compound; space group; case; method; remark; heat of formation [eV atom⁻¹]
Ni9Pd2Co; P4/mmm; -; r²SCAN; doubtful: it includes the strain energy of another functional's geometry; 0.0
KSbF6 (potassium hexafluoroantimonate); Fm-3m; -; LDA; -; -2.5
SnHfS4; P-4m2; -; PBEsol; -; -1.0
In2Pt2Mg3; R-3m; -; PET-OMat-S (machine-learned potential); -; -0.6
NiPd2HfGe2; P-4m2; -; PBEsol; -; -0.4
La5SeP4; R-3m; -; HSE06; -; -1.9
PSe2; R-3m; -; vdW-DF-cx; doubtful: it includes the strain energy of another functional's geometry; 0.0
InBiSb2Te6; C2; C2 ordering, 58% unlike pairs; PET-OMAD-S (machine-learned potential); -; -0.1
Zr4O2SbS; P-6m2; -; vdW-DF; -; -1.7
Hg2Cd3S3Te2; R3m; -; r²SCAN; -; -0.5
Cu3FeNb4; P4/mmm; -; optB88-vdW; doubtful: it includes the strain energy of another functional's geometry; 0.1
In2CuLiSe4; I-42m; -; MACE-MPA-0 (machine-learned potential); -; -0.7
ordered TiTa0.5Nb0.5Co6; P4/mmm; -; SevenNet-0 (machine-learned potential); -; -0.2
Zn5OTe4; I-4; -; r²SCAN; -; -0.7
ordered Hf0.5Ti0.5Se2; C2/c; -; HSE06+D3(BJ); doubtful: it includes the strain energy of another functional's geometry; -1.4
BiGaAg2GeO6; C2; -; PBEsol; -; -1.1